1. Sr₅Sn₂ in C2/c: DFT (r2SCAN) principal EFG component V_zz at the Sn site 4.67 ×10²¹ V/m², EFG asymmetry parameter η at the Sn site 0.26
2. Ba₂NiPt₃Sb₄ in P-4m2: DFT (r2SCAN) principal EFG component V_zz at the Ba site 2.34 ×10²¹ V/m², EFG asymmetry parameter η at the Ba site 0.70, unsigned quadrupole coupling constant (QCC) of Ba 13.3 MHz, highest zero-field quadrupole resonance frequency of the Ba nuclei 7.19 MHz, principal EFG component V_zz at the Ni site -0.77 ×10²¹ V/m², EFG asymmetry parameter η at the Ni site 0.00
3. Ca₃Pt₇Ga₂ in R-3m: DFT (r2SCAN) principal EFG component V_zz at the Ga site -8.72 ×10²¹ V/m², EFG asymmetry parameter η at the Ga site 0.00, unsigned quadrupole coupling constant (QCC) of Ga 36.0 MHz, highest zero-field quadrupole resonance frequency of the Ga nuclei 18.0 MHz
4. TlTaSe₃ in Pnma: r2SCAN+rVV10 principal EFG component V_zz at the Tl site 6.41 ×10²¹ V/m², EFG asymmetry parameter η at the Tl site 0.71, principal EFG component V_zz at the Ta site -5.58 ×10²¹ V/m², EFG asymmetry parameter η at the Ta site 0.86, unsigned quadrupole coupling constant (QCC) of Ta 427 MHz, highest zero-field quadrupole resonance frequency of the Ta nuclei 84.4 MHz
5. Sr2LaWN4 in Pmn21: DFT (r2SCAN) principal EFG component V_zz at the Sr site 4.27 ×10²¹ V/m², EFG asymmetry parameter η at the Sr site 0.82, unsigned quadrupole coupling constant (QCC) of Sr 31.5 MHz, highest zero-field quadrupole resonance frequency of the Sr nuclei 4.95 MHz, principal EFG component V_zz at the La site 9.53 ×10²¹ V/m², EFG asymmetry parameter η at the La site 0.42
6. Rb₃YF₆ in I4/mmm: DFT (r2SCAN) principal EFG component V_zz at the Y site 4.83 ×10²¹ V/m², EFG asymmetry parameter η at the Y site 0.00
7. Mg3In2F8 in C2/m: r2SCAN+rVV10 principal EFG component V_zz at the In site -9.28 ×10²¹ V/m², EFG asymmetry parameter η at the In site 0.14, unsigned quadrupole coupling constant (QCC) of In 173 MHz, highest zero-field quadrupole resonance frequency of the In nuclei 28.8 MHz
8. Sr4ZrN4 in P-1: DFT (r2SCAN) principal EFG component V_zz at the Zr site -7.08 ×10²¹ V/m², EFG asymmetry parameter η at the Zr site 0.45, unsigned quadrupole coupling constant (QCC) of Zr 30.1 MHz, highest zero-field quadrupole resonance frequency of the Zr nuclei 8.72 MHz
9. CsNa₂Bi in P-3m1: r2SCAN+rVV10 principal EFG component V_zz at the Cs site -1.93 ×10²¹ V/m², EFG asymmetry parameter η at the Cs site 0.00, unsigned quadrupole coupling constant (QCC) of Cs 0.160 MHz, highest zero-field quadrupole resonance frequency of the Cs nuclei 0.034 MHz, principal EFG component V_zz at the Bi site 4.03 ×10²¹ V/m², EFG asymmetry parameter η at the Bi site 0.00
10. MgPt₂B in P6₂22: DFT (r2SCAN) principal EFG component V_zz at the Mg site -1.04 ×10²¹ V/m², EFG asymmetry parameter η at the Mg site 0.69, unsigned quadrupole coupling constant (QCC) of Mg 5.02 MHz, highest zero-field quadrupole resonance frequency of the Mg nuclei 1.40 MHz, principal EFG component V_zz at the B site 1.38 ×10²¹ V/m², EFG asymmetry parameter η at the B site 0.52
11. Mn3Co4Ge in I4/mmm: DFT (r2SCAN) principal EFG component V_zz at the Co site -0.37 ×10²¹ V/m², EFG asymmetry parameter η at the Co site 0.12, unsigned quadrupole coupling constant (QCC) of Co 3.77 MHz, highest zero-field quadrupole resonance frequency of the Co nuclei 0.807 MHz, principal EFG component V_zz at the Ge site 0.52 ×10²¹ V/m², EFG asymmetry parameter η at the Ge site 0.00
12. Hf₃Rh₄Al in P4/mmm: DFT (r2SCAN) principal EFG component V_zz at the Rh site 3.49 ×10²¹ V/m², EFG asymmetry parameter η at the Rh site 0.30, principal EFG component V_zz at the Al site 0.09 ×10²¹ V/m², EFG asymmetry parameter η at the Al site 0.00, unsigned quadrupole coupling constant (QCC) of Al 0.311 MHz, highest zero-field quadrupole resonance frequency of the Al nuclei 0.093 MHz
13. ZnAlAsSe in R3m: DFT (r2SCAN) principal EFG component V_zz at the Se site 2.62 ×10²¹ V/m², EFG asymmetry parameter η at the Se site 0.00
14. Y₄ScIn₅ in P4/mmm: DFT (r2SCAN) principal EFG component V_zz at the Sc site 0.24 ×10²¹ V/m², EFG asymmetry parameter η at the Sc site 0.00, unsigned quadrupole coupling constant (QCC) of Sc 1.30 MHz, highest zero-field quadrupole resonance frequency of the Sc nuclei 0.279 MHz
15. TaPd2Ag in P4/mmm: DFT (r2SCAN) principal EFG component V_zz at the Ta site 1.35 ×10²¹ V/m², EFG asymmetry parameter η at the Ta site 0.00, unsigned quadrupole coupling constant (QCC) of Ta 103 MHz, highest zero-field quadrupole resonance frequency of the Ta nuclei 22.1 MHz, principal EFG component V_zz at the Pd site 0.21 ×10²¹ V/m², EFG asymmetry parameter η at the Pd site 0.00
16. TeF₆ (tellurium hexafluoride) in Pnma: r2SCAN+rVV10 principal EFG component V_zz at the Te site 0.35 ×10²¹ V/m², EFG asymmetry parameter η at the Te site 0.11
17. dolomite-type barium titanium borate: DFT (r2SCAN) principal EFG component V_zz at the Ba site 3.35 ×10²¹ V/m², EFG asymmetry parameter η at the Ba site 0.00, unsigned quadrupole coupling constant (QCC) of Ba 19.1 MHz, highest zero-field quadrupole resonance frequency of the Ba nuclei 9.57 MHz, principal EFG component V_zz at the Ti site 0.75 ×10²¹ V/m², EFG asymmetry parameter η at the Ti site 0.00
18. Y₂CuAu₃Ga₄ in P-4m2: DFT (r2SCAN) principal EFG component V_zz at the Y site 3.63 ×10²¹ V/m², EFG asymmetry parameter η at the Y site 0.09, principal EFG component V_zz at the Cu site -0.46 ×10²¹ V/m², EFG asymmetry parameter η at the Cu site 0.00, unsigned quadrupole coupling constant (QCC) of Cu 2.44 MHz, highest zero-field quadrupole resonance frequency of the Cu nuclei 1.22 MHz
19. PdCuAu₆ in P4/mmm: DFT (r2SCAN) principal EFG component V_zz at the Cu site -0.11 ×10²¹ V/m², EFG asymmetry parameter η at the Cu site 0.00, unsigned quadrupole coupling constant (QCC) of Cu 0.603 MHz, highest zero-field quadrupole resonance frequency of the Cu nuclei 0.301 MHz
20. CsGd₂CuS₄ in Cmcm: r2SCAN+rVV10 principal EFG component V_zz at the Cs site -5.38 ×10²¹ V/m², EFG asymmetry parameter η at the Cs site 0.72, unsigned quadrupole coupling constant (QCC) of Cs 0.447 MHz, highest zero-field quadrupole resonance frequency of the Cs nuclei 0.090 MHz, principal EFG component V_zz at the Gd site 2.58 ×10²¹ V/m², EFG asymmetry parameter η at the Gd site 0.02
21. Zr₄Co₃Ni in Pmm2: DFT (r2SCAN) principal EFG component V_zz at the Ni site -3.09 ×10²¹ V/m², EFG asymmetry parameter η at the Ni site 0.93, unsigned quadrupole coupling constant (QCC) of Ni 12.1 MHz, highest zero-field quadrupole resonance frequency of the Ni nuclei 6.87 MHz
22. Ta₃SiC₂ in P6₃/mmc: DFT (r2SCAN) principal EFG component V_zz at the Si site -5.30 ×10²¹ V/m², EFG asymmetry parameter η at the Si site 0.00, principal EFG component V_zz at the C site -0.07 ×10²¹ V/m², EFG asymmetry parameter η at the C site 0.00
23. BaLa5Te8 in I-4: r2SCAN+rVV10 principal EFG component V_zz at the Ba site 2.86 ×10²¹ V/m², EFG asymmetry parameter η at the Ba site 0.00, unsigned quadrupole coupling constant (QCC) of Ba 16.3 MHz, highest zero-field quadrupole resonance frequency of the Ba nuclei 8.15 MHz
24. SrAg₂ThBr₈ in P-1: r2SCAN+rVV10 principal EFG component V_zz at the Ag site -9.90 ×10²¹ V/m², EFG asymmetry parameter η at the Ag site 0.49, principal EFG component V_zz at the Sr site 4.55 ×10²¹ V/m², EFG asymmetry parameter η at the Sr site 0.86, unsigned quadrupole coupling constant (QCC) of Sr 33.5 MHz, highest zero-field quadrupole resonance frequency of the Sr nuclei 5.24 MHz